Computed values

[Bi(NH<sub>2</sub>OH)(OH)(H<sub>2</sub>O)<sub>6</sub>]²⁺ in aqueous solution, distorted dodecahedral, singlet, ligand bound by 1 amine N, protonated at O on N; ligand, in any protonation state: hydroxylamine
functional: ωB97M-V/SMD//B3LYP-D4 with no outer waters
Wiberg bond order from Bi to the ligand's amine N: 0.40
Wiberg bond order from Bi to hydroxide: 0.58
lowest Wiberg bond order from Bi to water: 0.09
highest Wiberg bond order from Bi to water: 0.25

CaMgSi<sub>2</sub>O<sub>6</sub> in the amorphous state, reaction Ca-O + NH3 → Ca-NH2 + H-O of one molecule with one Ca-O bond, one 2.41 Å bond taken as typical, Ca (attacked, 7 O neighbours) and O (leaving, 1 Si and 3 Ca neighbours at 98°, 101° and 161° to the bond), molecule at the site, pre-reaction
functional: r2SCAN+rVV10
remark: a learned potential made the glass; other bonds change too
Bader charge of the attacked Ca: 1.62 e
Bader charge of the leaving O: -1.59 e
Bader charge of the molecule's N: -1.40 e
Bader charge of the transferred H: 0.46 e